Formula; Space group; System; Theory; Result
Ag₃PuI₂Cl₆; No. 12; -; r2SCAN+rVV10; atomic volume 27.5 Å^3/atom
Ho(CO₃)(OH); No. 19; -; DFT-r2SCAN; "d_NN(H–O) 0.97 Å; d_NN(C–O) 1.27 Å; d_NN(Ho–O) 2.24 Å"
Cr₂NiRu; No. 139; -; DFT-r2SCAN; "Re(ε) at 633 nm 0.60; imaginary part of the dielectric function at 633 nm 30"
NaTaO3; Cmcm; -; r2SCAN shifted to the HSE06 gap; "refractive index extrapolated to infinite wavelength 2.07; electronic dielectric constant 4.30; n(589 nm) 2.14; double refraction at long wavelengths 0.003; birefringence value (Δn) at λ = 589 nm 0.003; reciprocal dispersive power 24"
Sr₃MgZn₂; No. 123; -; DFT-r2SCAN; "4d-projected local density of states at the Fermi level per eV per strontium atom 0.84; 3d-projected local density of states at the Fermi level per eV per zinc atom 0.005"
K₂TaCl₆; No. 139; -; r2SCAN+rVV10; average electron effective mass 1.60 mₑ
Hf₂Pd₃Pt; No. 99; -; DFT-r2SCAN; enthalpy of formation -0.91 eV per atom
CaSbF5; C2/c; 121Sb Mössbauer spectrum; DFT-r2SCAN; "Sb isomer shift δ (vs. InSb) -6.50 mm/s; Mössbauer quadrupole coupling of antimony 11.41 mm/s; electric field gradient V_zz at Sb -26.0 ×10²¹ V/m²; η_Q(Sb) 0.66"